We ran mBEEF on Ac₂HfN₂Te₂ (space group #139) and found that its energy at which optical absorption first reaches 10 per micrometre is 2.414 eV, its R at 589 nm is 28.60 %, its index of refraction n for 589 nm light is 3.279, its absorption index k at 589 nm is 0.245, its index of refraction n for 193 nm light is 2.110 and its absorption index k at 193 nm is 2.025.

We ran PBEsol on MgHg₂Zn₃Se₆ (space group #25) and found that its energy at which optical absorption first reaches 10 per micrometre is 2.005 eV, its R at 589 nm is 32.29 %, its index of refraction n for 589 nm light is 3.485, its absorption index k at 589 nm is 0.687, its index of refraction n for 193 nm light is 2.198 and its absorption index k at 193 nm is 1.784.

When CsK₂TlCl₄ (space group #10) (+1.5% biaxial strain in the (010) plane, other dimensions held) is calculated with r²SCAN, the energy at which optical absorption first reaches 10 per micrometre is 4.896 eV, the R at 589 nm is 7.056 %, the index of refraction n for 589 nm light is 1.723, the absorption index k at 589 nm is 0.000, the index of refraction n for 193 nm light is 1.428 and the absorption index k at 193 nm is 0.695.

We ran r²SCAN on chalcopyrite CuGaSe₂ (+1.6% biaxial strain in the (110) plane) and found that its energy at which optical absorption first reaches 10 per micrometre is 1.754 eV, its R at 589 nm is 34.38 %, its index of refraction n for 589 nm light is 3.352, its absorption index k at 589 nm is 1.221, its index of refraction n for 193 nm light is 2.076 and its absorption index k at 193 nm is 1.840. As measured, unstrained CuGaSe2 (chalcopyrite, I-42d) has a refractive index of 2.72.